Simulation summary

[HSE06 on r2SCAN geometries] amorphous In-Ga-Zn oxide (In:Ga:Zn = 5:1:6), In atom (bonded to 4 O and 1 H; to 5 O without the defect; 1.88 Å from the defect) at an O vacancy holding one H (charge -1; as H on metal; the missing O was bonded to 2 In and 1 Ga; nearest metals Ga at 1.6 Å, In at 1.7 Å, In at 2.4 Å, Zn at 3.3 Å and Zn at 3.7 Å) (remark: such values missed their lab check, which had only other elements; a learned potential made the glass; it may ionize in a larger cell; metals trap two of the electrons, and in HSE06 such forms are almost never as stable as charge +1): C_Q(¹¹⁵In) = 264 MHz